DFT results

Formula	Space group	Method	Result
NaMoO2(AsO4)	Pca21	HSE06	theoretical band-gap energy 4.22 eV
Ta2Ir2InSb	I-42d	r²SCAN	energy above the convex hull 0.0 meV atom⁻¹; cohesion energy 6.41 eV per atom; theoretical density 13.74 g/cm3; energy of formation including the spin-orbit interaction -0.565 eV per atom